Computed values

r2SCAN meta-GGA predicts that Pt7PdSi2 in I4/mmm has a distance between the nearest platinum and silicon atoms of 2.42 Å and a distance between the nearest palladium and platinum atoms of 2.79 Å.
r2SCAN+rVV10 gives AgOF2 in C2 a C46 of 0.9 GPa.
r2SCAN meta-GGA predicts that AlFeW in I4mm has an average Bader volume per W atom of 18.7 Å3, an average Bader volume per Fe atom of 14.4 Å3 and an average Bader volume per Al atom of 7.2 Å3.
r2SCAN meta-GGA gives RhCoY4 in C2/c a bulk modulus of 57 GPa.
r2SCAN+U gives cerium oxychloride in P4/nmm a C11 of 144 GPa, a C12 of 52.5 GPa, a C13 of 55.5 GPa, a C33 of 93.2 GPa, a C44 of 34.0 GPa and a C66 of 60.4 GPa.
r2SCAN meta-GGA gives Cu2CaGe2 in P4/nmm a λ_dip (reflectance) of 460 nm and a dip reflectivity R_dip of 29 %.
r2SCAN meta-GGA predicts that CaIrZn3 in Cmcm has a n(Ir 5d) per atom summed over filled states of 8.6, an Ir 5d-band center vs. EF (occupied states) of -2.55 eV, a n(Zn 3d) per atom summed over filled states of 10 and a Zn 3d-band center vs. EF (occupied states) of -7.45 eV.
r2SCAN meta-GGA predicts that PtNiZrSc in F-43m has a calculated band gap with SOC of 0.00 eV.
r2SCAN meta-GGA predicts that CaCeReH6 in F-43m has a formation enthalpy of -0.61 eV atom⁻¹.
r2SCAN+U gives PdFeCsF6 in P312 a valence-band hole effective mass within the ab plane of 10 m₀.
HSE06 hybrid DFT gives VNiO4 in C2/m a maximum hole effective mass over all directions of 8.5 m₀, a hole DOS effective mass of 5.8 m₀ and a valence-band effective DOS at 300 K of 3.5e+20 cm⁻³.
r2SCAN meta-GGA predicts that Ru2NiNb in P4/mmm has an unscreened plasma frequency of 6.14 eV, a Fermi-surface rms average of vF of 4.86 ×10⁵ m/s, a ρ0 × λ of 7.23 ×10⁻¹⁶ Ω m², a smallest principal plasma frequency of 5.71 eV, a maximum plasma energy ħω_p of 6.35 eV and a product of bulk resistivity and mean free path (ρ0λ) along the optimal axis of 6.73 ×10⁻¹⁶ Ω m².
r2SCAN meta-GGA predicts that Pd5ScSe in P4/mmm has an interband ε2 at 3 eV of 14 and an interband ε2 at 5 eV of 8.1.
r2SCAN meta-GGA gives SrPF in Cmcm a formation enthalpy of -2.57 eV atom⁻¹.
r2SCAN+rVV10 gives AgTe2Se3 in I4/mmm an electric field gradient Vzz at Ag of -3.30 ×10²¹ V/m², a quadrupole asymmetry parameter for silver of 0.00, an electric field gradient Vzz at Te of -32.9 ×10²¹ V/m² and a quadrupole asymmetry parameter for tellurium of 0.00.
r2SCAN + SOC gives Na3LiTe2 in P-4m2 a magnitude of the valence-band spin splitting of 0.00 meV and a conduction-band spin splitting Δc of 0.00 meV.
r2SCAN meta-GGA gives OsScLi4O6 in C2 a separation of the two highest valence bands in the VBM spin channel of 0.07 eV.
r2SCAN meta-GGA gives Co3GeSi2 in P6/mmm an average Bader volume per Co atom of 11.3 Å3, an average Bader volume per Ge atom of 16.3 Å3 and an average Bader volume per Si atom of 12.6 Å3.
r2SCAN meta-GGA gives Ni2IrCu in Cmmm a saturation magnetisation μ_0M_s of 0.32 T and a spin polarization P at the Fermi energy of -43 %.
r2SCAN+U gives MnBiLi3O6 in C2 an electric field gradient Vzz at Bi of 16.9 ×10²¹ V/m², a quadrupole asymmetry parameter for bismuth of 0.18, a magnitude of the Bi quadrupole coupling constant of 172 MHz, a highest NQR transition frequency for Bi of 28.6 MHz, an electric field gradient Vzz at Mn of 1.45 ×10²¹ V/m² and a quadrupole asymmetry parameter for manganese of 0.18.
r2SCAN meta-GGA predicts that InPt2Sc in Cmcm has a DOS at EF of 0.43 per eV per atom.
r2SCAN meta-GGA gives CaHg3F8 in Pm-3m an energy above the convex hull of 0.0 meV per atom, an atomisation energy per atom of 3.15 eV atom⁻¹, a mass per unit volume of 7.82 g/cm3 and a DFT+SOC formation energy of -2.254 eV atom⁻¹.
r2SCAN meta-GGA predicts that Rh2RuHfB in P4/mmm has a mean interband ε″ (800–2500 nm) of 16.
r2SCAN meta-GGA gives InRhHfMg in P4mm an unscreened free-carrier plasma energy ħω_p of 3.28 eV, a lowest plasmon frequency of 13.25 eV, a solar absorptance of an opaque sample of 44 %, a light transmittance τv of a 10 nm layer of 21 %, a hyperbolic window width of 0.00 eV and a mean interband ε″ (800–2500 nm) of 34.